DFT results

crystal & symmetry & functional & B$_{0}$ [GPa] \\
\hline
tetragonal SnMoTi$_{2}$ & P4/mmm, no. 123 & r²SCAN & 149 \\
tetragonal Au$_{4}$AgMg$_{5}$ & P4/mmm, no. 123 & r²SCAN & 87 \\
orthorhombic Mg$_{5}$ScY$_{6}$ & Immm, no. 71 & r²SCAN & 43 \\
tetragonal RuCaSi$_{3}$ & I4mm, no. 107 & r²SCAN & 111 \\
cubic Zr$_{3}$HfO & Pm$\bar{3}$m, no. 221 & r²SCAN & 135 \\
rhombohedral HfIn$_{2}$MnO$_{6}$ & R3, no. 146 & r²SCAN+U & 169 \\
rhombohedral PrRbS$_{2}$ & R$\bar{3}$m, no. 166 & r²SCAN+rVV10 & 44 \\
rhombohedral Ru$_{3}$NiSc$_{2}$ & R$\bar{3}$m, no. 166 & r²SCAN & 192 \\
hexagonal In$_{4}$Y$_{5}$ & P6$_{3}$/mcm, no. 193 & r²SCAN & 59 \\
Sc3GeTe2 & C2/c & r²SCAN & 70 \\
orthorhombic BiMg$_{5}$ & Pmmn, no. 59 & r²SCAN & 41 \\
tetragonal La$_{2}$Y$_{2}$CBi$_{2}$ & I4/mmm, no. 139 & r²SCAN+rVV10 & 66 \\
monoclinic ZrInCuSe$_{3}$ & P2$_{1}$/m, no. 11 & r²SCAN & 36 \\
orthorhombic InMgSb & Pnma, no. 62 & r²SCAN+rVV10 & 36 \\
orthorhombic Ga$_{9}$Pt$_{2}$Ho$_{3}$ & Immm, no. 71 & r²SCAN & 101 \\
orthorhombic NiGdGe$_{3}$ & Cmmm, no. 65 & r²SCAN & 105 \\
tetragonal ordered TiPdCuGa$_{0.5}$Al$_{0.5}$ & P$\bar{4}$m2, no. 115 & r²SCAN & 161 \\
thortveitite-type Sc2Ge2O7 & C2/m & r²SCAN & 155 \\
orthorhombic SnFeAg$_{2}$Se$_{4}$ & Pmn2$_{1}$, no. 31 & r²SCAN+rVV10 & 53 \\
La2GeO2S3 & Pnma & r²SCAN & 73 \\
Y3Co7Al2 & R-3m & r²SCAN & 117 \\
V2Mn3CoSi2 & R3m & r²SCAN & 271 \\
tetragonal Ti$_{2}$La$_{3}$O$_{4}$N$_{3}$ & I$\bar{4}$m2, no. 119 & r²SCAN & 185 \\
monoclinic BiNdBa$_{2}$O$_{6}$ & C2/m, no. 12 & r²SCAN & 120 \\
IrPtZn6 & Pmm2 & r²SCAN & 146 \\
triclinic Pt$_{2}$CuF$_{12}$ & P$\bar{1}$, no. 2 & r²SCAN+rVV10 & 38 \\
monoclinic Sn$_{3}$InNi & C2/m, no. 12 & r²SCAN & 68 \\
TiTa2Rh & P4mm & r²SCAN & 202 \\
cubic TaHf$_{2}$N$_{4}$ & Fd$\bar{3}$m, no. 227 & r²SCAN & 249 \\
hexagonal AuAg$_{6}$Pd & P$\bar{6}$m2, no. 187 & r²SCAN & 118 \\
orthorhombic Cs$_{2}$WO$_{4}$ (cesium tungstate) & Pnma, no. 62 & r²SCAN & 22 \\
rhombohedral ZrKS$_{2}$ & R$\bar{3}$m, no. 166 & r²SCAN & 61 \\